* SnGe4Te4Se (space group R3m): r²SCAN+rVV10 theoretical density 6.09 g/cm³, energy relative to competing phases 33 meV per atom, energy of cohesion 3.36 eV per atom
* Dy5Co2Au (space group I4/mcm): DFT (r2SCAN) bulk modulus K 67 GPa